DFT results

According to HSE06, a (100) slab of Au5SrZn (about 11 Å thick, with Pd for the outermost Au) has an E_vac − E_F of 4.00 eV.
At the r²SCAN level, Ge replacing Si (Ge_Si) in MgO7Si2Sn (C2) (1 in 6) shows a ΔE_sub of 3.66 eV.
At the HSE06 level, the (001) surface of Sr2SiF8 (C2/m) (13.1 Å film) shows a valence band maximum below the vacuum level of 7.74 eV.
At the rMS-RPBEl level, Mg2O8P2Sr(10-11) surface (P-3) (7.8 Å film) (remark: doubtful: it includes the strain energy of another functional's geometry) shows a surface energy γ of 0.35 J/m2.
At the HISS level, CaO2Zn(10-10) surface (P3_121) (15.7 Å film) shows a calculated band gap of 4.42 eV.
At the MACE-MPA-0 (machine-learned potential) level, a neutral Zn-on-Nb antisite (site 2 of 5) in Nb14WZn (P4/mmm) (32-atom cell, from the pure elements) shows a formation energy of -0.10 eV.
According to PBEsol, BaZnIn (C2/m) has an elastic Debye temperature θ_D of 177.4 K.
According to rVV10, Te replacing Br (Te_Br) in AuBr2Se6 (P-1) (1 in 6) has a ΔE_sub of 0.80 eV.
At the PBEsol level, the neutral N interstitial (N_i) in PtTi2 (I4/mmm) (27-atom cell, from the pure elements) (remark: doubtful) shows a formation energy of -2.07 eV.
According to PBEsol, Ag5In4(001) surface (P-1) (8.8 Å film) has a surface energy γ of 0.80 J/m2.
At the MS0 level, the (010) surface of Cs2WO2F4 (C2/m) (12.3 Å film) shows an electron affinity χ of 3.07 eV.
At the PBEsol level, Y3ZnGa3Ge2 (P-62m) shows a ΔH_f of -0.69 eV per atom.
According to r2SCAN+rVV10, Al replacing Fe (Al_Fe) in Co2FeGa (Fm-3m) (1 in 8) has a ΔE_sub of -0.07 eV.
According to PBEsol, Ag2Se3Si (P2_1/c) has a compression modulus of 38 GPa.
At the LDA level, a neutral missing P atom (V_P) in AlBNP (R3m) (64-atom cell) (remark: doubtful) shows a total spin moment m_s of the cell of 0.298 μ_B and a maximum spin magnetic moment on a single atom of 0.034 μ_B.
According to HSE06, Cr8Ru5(10-11) surface (R-3m) (7.9 Å film) has a calculated band gap of 0.00 eV.